Calculated properties

crystal & symmetry & system & method & quadrupole coupling eQVzz/h of ²⁷Al [MHz] & net spin on the atom (in its Voronoi cell) [electrons] \\
\hline
wurtzite AlN & P6₃mc & Zr_Al-Zr_Al complex, charge +1, spin 1/2, about Cs symmetry, nucleus: Al with 4 N at 1.85 to 1.90 Å, 3.25 Å from the atom with the most spin & DD-PBE0 on HSE06 geometries & -3.63 & 0.006 \\
alpha-Al₂O₃ & R-3c & Hf_Al-Ca_Al complex, charge +1, spin 1/2, about C1 symmetry, nucleus: Al with 6 O at 1.80 to 2.01 Å, 1.97 Å from the atom with the most spin & r2SCAN on HSE06 geometries & 4.58 & -0.007 \\